* L12 Ni3Pt (Pm-3m): MEAM (force field) energy of mixing from Ni and Pt in the Fm-3m structure -112.9 meV/atom
* L12 NiPt3: AM05 (remark: doubtful: it includes the strain energy of another functional's geometry) energy of mixing from Ni and Pt in the Fm-3m structure -54.68 meV/atom